Simulation summary

At the PBEsol+D3(BJ) level, a neutral P vacancy (V_P) (site 3 of 3) in InGa6P7 (space group R3) (calculated in a cell of 28 atoms) (remark: doubtful: the moment doesn't fit the electron count, so bands are partly filled on this k-mesh) shows a net spin magnetisation per cell of 0.777 μ_B and a max. atomic spin moment ms of 0.051 μ_B.
According to rev-vdW-DF2, Ga on the Pb site (Ga_Pb) in PbZnSe2 (space group P63mc) (1 out of 8) has a net spin magnetisation per cell of 0.998 μ_B and a max. atomic spin moment ms of 0.244 μ_B.
At the r2SCAN+rVV10 level, a neutral He interstitial (He_i) in Cu2InO4 (space group I41/a) (calculated in a cell of 28 atoms) (remark: doubtful: the smearing may have much effect on the result) shows a net spin magnetisation per cell of 3.967 μ_B.
According to HISS, Nb on the Ti site (Nb_Ti) in K2TiFeO6 (space group P4mm) (1 out of 4) has a net spin magnetisation per cell of 11 μ_B and a max. atomic spin moment ms of 2.904 μ_B.
At the AM05 level, a neutral Lu vacancy (V_Lu) in Rb2LiLuCl6 (space group Fm-3m) (calculated in a cell of 40 atoms) shows a net spin magnetisation per cell of 0.999 μ_B and a max. atomic spin moment ms of 0.181 μ_B.
At the GGA-PBEsol level, P on the S site (P_S) (site 2 of 2) in Ag2In2S3Te (space group C2) (1 out of 12) (remark: doubtful: the moment doesn't fit the electron count, so bands are partly filled on this k-mesh) shows a net spin magnetisation per cell of 0.875 μ_B and a max. atomic spin moment ms of 0.188 μ_B.
At the rev-vdW-DF2 level, a neutral Rh-on-Ga antisite in LiRh4GaO8 (space group F-43m) (56-atom cell) shows a net spin magnetisation per cell of 2 μ_B and a max. atomic spin moment ms of 1.430 μ_B.
According to MS-B86bl, N substituting for O (3-fold site) in V2O5 (space group C2/m) (1 in 20) has a net spin magnetisation per cell of 1 μ_B and a max. atomic spin moment ms of 0.564 μ_B.
According to GGA-PBEsol, a neutral Cl interstitial in WCl4 (space group C2/m) (40-atom cell) (remark: doubtful) has a net spin magnetisation per cell of 0.000 μ_B and a max. atomic spin moment ms of 0.000 μ_B.
At the rev-vdW-DF2 level, a neutral Al vacancy (V_Al) (site 2 of 2) in LiHAlPO5 (space group P-1) (calculated in a cell of 36 atoms) shows a net spin magnetisation per cell of 2.999 μ_B.
According to TASK, a neutral Na vacancy in Na6OTe2 (space group P-3m1) (27-atom cell) has a net spin magnetisation per cell of 1 μ_B and a max. atomic spin moment ms of 0.228 μ_B.
At the r2SCAN+D3(BJ) level, Sb on the Mo site (Sb_Mo) in MoVS2Se2 (space group P-6m2) (1 out of 4) (remark: doubtful) shows a net spin magnetisation per cell of 5.692 μ_B.
At the AM05 level, Zn on the Ni site (Zn_Ni) in RhPdNiAl (space group F-43m) (1 out of 8) (remark: doubtful) shows a net spin magnetisation per cell of 5.195 μ_B.
According to r²SCAN, W on the Ti site (W_Ti) in cubic SrTiO3 (space group Pm-3m) (1 out of 8) (remark: doubtful: the moment doesn't fit the electron count, so bands are partly filled on this k-mesh) has a net spin magnetisation per cell of 1.33 μ_B and a max. atomic spin moment ms of 0.237 μ_B.
At the LDA level, Ga substituting for Ge (site 1 of 3) in CaGe2O5 (space group P-1) (1 in 8) shows a net spin magnetisation per cell of 1 μ_B and a max. atomic spin moment ms of 0.298 μ_B.
According to GGA-PBEsol, O on the F site (O_F) (site 1 of 2) in trirutile-type Li2TiF6 (dopant: O, 8.33%) has a net spin magnetisation per cell of 1 μ_B and a max. atomic spin moment ms of 0.708 μ_B.
According to GGA-PBEsol, Zr on the Sc site (Zr_Sc) in Lu2ScAlO6 (space group R3) (1 out of 4) has a net spin magnetisation per cell of 1 μ_B and a max. atomic spin moment ms of 0.146 μ_B.
According to r²SCAN, vanadium on the Ti site in Ti2Pt9In (space group P4/mmm) (1 out of 4) (remark: doubtful) has a net spin magnetisation per cell of 1.015 μ_B.
According to r2SCAN+D3(BJ), As on the O site (As_O) in Sr2AlNbO6 (space group Fm-3m) (1 out of 24) has a net spin magnetisation per cell of 1 μ_B and a max. atomic spin moment ms of 0.324 μ_B.
According to PBEsol+SOC, Mo on the Al site (Mo_Al) in delafossite AgAlO2 (space group R-3m) (1 out of 7) has a net spin magnetisation per cell of 2.963 μ_B, a max. atomic spin moment ms of 2.280 μ_B and a magnitude of the largest atomic orbital magnetic moment of 0.054 μ_B.
At the vdW-DF-cx level, Cu substituting for Zn in Cd4ZnO5 (space group R3m) (1 in 4) shows a net spin magnetisation per cell of 1.094 μ_B and a max. atomic spin moment ms of 0.549 μ_B.
According to r2SCAN+D3(BJ), Cd substituting for Ag in CaAgSeCl (space group R-3m) (1 in 8) (remark: doubtful: the moment doesn't fit the electron count, so bands are partly filled on this k-mesh) has a net spin magnetisation per cell of 0.778 μ_B and a max. atomic spin moment ms of 0.145 μ_B.
According to GGA-PBEsol, a neutral H interstitial (H_i) in Tl2PtCl5Br (space group I4mm) (calculated in a cell of 36 atoms) (remark: doubtful) has a net spin magnetisation per cell of 0.500 μ_B and a max. atomic spin moment ms of 0.225 μ_B.
At the r2SCAN+rVV10 level, a neutral Cu-on-B antisite in CuB2SnO6 (space group P-1) (30-atom cell) shows a net spin magnetisation per cell of 3 μ_B and a max. atomic spin moment ms of 0.747 μ_B.